Simulation summary

[HSEsol] intermetallic Zr3CoBi (P21/m), (0 1 0) surface plane, 7.9 Å film: computed band gap = 0.00 eV
[WC] titanium niobium molybdenum sulfide (TiNbMoS6), two-dimensional structure: computed band gap = 0.00 eV